Nb5Si3 (space group I4/mcm), (112) surface, ending in 2 Nb over Nb and, on the other side, ending in Nb over 2 Nb; r2SCAN; avg. surface energy γs 2.63 J m⁻²; isotropic part of the mean tensile surface stress 1.5 N/m
BaLaAgS3 (space group Cmcm), (001) surface, ending in half a plane of BaAgS over S, from the bulk band edges; HSE06; electron affinity χ 2.7 eV
RuBaO4 (space group P21/c), (011) face, O termination above O and BaRu, from the bulk band edges; HSE06; electron affinity χ 3.8 eV
rhombohedral lanthanum aluminium oxide (space group R-3c), magnesium atom occupying an aluminum lattice site next to an oxygen monovacancy (MgAl–VO); r2SCAN; (+/0) donor level above the valence band 2.85 eV; (0/−) acceptor level above the valence band 3.38 eV
ordered Mg0.25Hg0.25Cd0.5Se (space group I-42m), lithium atom occupying a mercury lattice site (LiHg); r2SCAN+rVV10 with HSE06 band edges; (0/−) acceptor level above the valence band 0.11 eV; (0/−) acceptor level below the conduction band 1.50 eV
RhSbSe (space group P213), nitrogen atom occupying a selenium lattice site (NSe), at the chemical potential limit most favorable to the defect; r2SCAN with HSE06 band edges; defect formation energy of the +1 charge state for EF at the valence band edge 3.79 eV; defect formation energy of the 0 charge state for EF at the valence band edge 3.98 eV; defect formation energy of the -1 charge state for EF at the valence band edge 4.53 eV
Ti2Bi5O12 (space group C2/m); r2SCAN; volume per atom 14 A^3/atom
LiBeN (space group P21/c), Si on N's site, in the growth that favours it most; r2SCAN with HSE06 band edges; defect formation energy of the +3 charge state for EF at the valence band edge -0.28 eV; defect formation energy of the +2 charge state for EF at the valence band edge 1.77 eV; defect formation energy of the 0 charge state for EF at the valence band edge 5.03 eV; defect formation energy of the -1 charge state for EF at the valence band edge 7.57 eV
ordered Ba0.5Sr0.5RhSi (space group P4mm); r2SCAN+rVV10; calculated bandgap in the monolayer limit 0.00 eV
Be22W (space group Fd-3m), (110) face, half a layer of Be termination above 2 Be and 2 Be; r2SCAN; workfunction 4.7 eV
tetraindium triselenide (In4Se3) (space group Pnnm), phosphorus atom occupying a selenium lattice site (PSe), 4g site at (0.35, 0.1, 0); r2SCAN+rVV10 with HSE06 band edges; (0/−) acceptor level above the valence band 0.01 eV; (0/−) acceptor level below the conduction band 0.59 eV
AmSe2I2 (space group P-1); r2SCAN+rVV10; magnitude of ms(Am) with SOC 5.72 Bohr magnetons; magnitude of ms(Se) with SOC 0.19 Bohr magnetons